ZrTi2Pt3Si3 [P3m1]; PET-OMat-S+D3(BJ) (machine-learned potential); bulk modulus: 172 GPa
C5H5NTe3 [P-1], -1.2% biaxial strain in the (001) plane; HSE06+D3(BJ); theoretical band gap: 0.81 eV
Ti2FeCo2 [Immm, No. 71], uniaxially strained by -2% along [001]; DFT-PBEsol; lattice constant a: 3.918 Å; lattice constant b: 4.687 Å; lattice constant c: 6.882 Å; density: 7.080 g/cm³; mean distance to the nearest neighbour: 2.305 Å; shortest distance from Fe to its first shell of neighbours: 2.316 Å
La2HfRh4Ge3 [P-4m2, No. 115], -2% biaxial strain parallel to (100); DFT-r2SCAN; theoretical band gap: 0.00 eV
ZrSeTe [P21/m]; r2SCAN+D3(BJ); density: 5.734 g/cm³; mean distance to the nearest neighbour: 2.752 Å; lattice constant a: 6.586 Å; lattice constant b: 3.890 Å; lattice constant c: 6.735 Å; β of the conventional cell: 91.78 °
CoVAl [I4mm]; PBEsol+DMFT; largest lasting moment of a d shell in the paramagnet: 0.339 μB; largest instantaneous moment of a d shell: 1.909 μB; mass enhancement of the quasiparticles: 1.433
Zr8W [I4/mmm], +0.5% biaxial strain in the (001) plane; DFT-PBEsol; volume: 21.3 Å³/atom
ReTiSe4 [Cmmm]; DFT-PBEsol; volume: 20.9 Å³/atom
LiLaPd [P-62m], on the lattice of MgLaPd; optPBE-vdW; density of states within about 0.2 eV of the Fermi level: 0.650 states/eV per atom
orthorhombic beryllium silicon nitride [Pna21, No. 33]; DFT-r2SCAN; hole mass (harmonic mean over directions): 0.819 m_e
C24H15PF6O8S8 [P-1, No. 2]; DFT (LDA); volume: 10.4 Å³/atom
Co3Ag4Cu5 [P3m1, No. 156]; PBEsol+DMFT; largest lasting moment of a d shell in the paramagnet: 1.424 μB; largest instantaneous moment of a d shell: 1.801 μB; mass enhancement of the quasiparticles: 2.825
Zn2InSb2 [I4/mmm, No. 139], -2.4% biaxial strain parallel to (110); DFT-r2SCAN; lattice constant a: 4.064 Å; lattice constant c: 15.14 Å; density: 6.504 g/cm³; mean distance to the nearest neighbour: 2.862 Å; shortest distance from Sb to its first shell of neighbours: 2.723 Å; longest distance from Sb to its first shell of neighbours: 2.723 Å
KIrSe2 [P-3m1, No. 164]; GAM (remark: without LO-TO splitting); highest zone-center phonon: 193 cm-1
TaMnSe5 [P21/m, No. 11], alternating spin-up and spin-down (010) planes; DFT-HSE06; magnetic moment: 0.00 μB/atom
La2BiTe [Pmmn, No. 59]; DFT-PBEsol; volume: 34.0 Å³/atom
HfZr2VS8 [C222, No. 21]; MACE-MPA-0 (machine-learned potential) (remark: without LO-TO splitting); highest zone-center phonon: 382 cm-1
VHfS4 [I-4, No. 82], non-spin-polarized; DFT-PBEsol; volume: 23.4 Å³/atom
zinc tin antimonide [I-42d, No. 122], uniaxially strained by +0.8% along [110]; DFT-PBEsol; volume: 31.1 Å³/atom
MgCd4Te5 [R3m, No. 160]; DFT-HSE06; theoretical band gap: 1.73 eV
WPtGe [Pnma, No. 62]; HSE03+SOC; theoretical band gap: 0.00 eV
Ca3SnGe5P6 [Cm, No. 8]; DFT-r2SCAN; formation energy: -0.49 eV/atom
Fe3Co3Ni [I4mm, No. 107], -1.2% biaxial strain parallel to (110); DFT-PBEsol; volume: 10.6 Å³/atom
chromium monosilicide [P213, No. 198], +1.5% biaxial strain parallel to (110); DFT-r2SCAN (remark: doubtful: the average over energy may be far from the value at the Fermi level itself, and can even change the other way); density of states within about 0.2 eV of the Fermi level: 1.001 states/eV per atom